DFT results

DFT-r2SCAN predicts that the Na₂Ti₆O₁₃ (110) surface [C2/m] has a surface energy of 0.88 J/m2.

DFT-r2SCAN predicts that the CsCl-type LaIn (211) surface has a surface energy of 0.87 J/m2.

DFT-r2SCAN gives the CaHf(BO₃)₂ (101̄7) surface [R3̄] a surface energy of 0.93 J/m2.

r²SCAN+rVV10 gives the Ag₂MgGeTe₄ (121) surface [I4̄] a surface energy of 0.47 J/m2.

r²SCAN+rVV10 predicts that the (11-20) surface of CdSbAs [P3m1] has a surface energy of 0.41 J/m2.

DFT-r2SCAN gives the Sr₃Au₄Ga₄ (107) surface [Immm] a surface energy of 0.76 J/m2.

r²SCAN+U+rVV10 predicts that the (1-12) surface of LaBi3Ni4O12 [P1] has a surface energy of 1.24 J/m2.

r²SCAN+rVV10 gives the (110) surface of cubic perovskite SrTaO3 [Pm-3m] a surface energy of 1.30 J/m2.